crystal & symmetry & system & theory & ⟨d(N–W)⟩ over 2 W neighbors of the defect N [angstrom] \\
\hline
2H-WSe2 & P63/mmc & N on Se's site next to Nb on W's site, 2H polytype, at the measured lattice, charge 0, Cs symmetry & GGA-PBEsol & 1.985 \\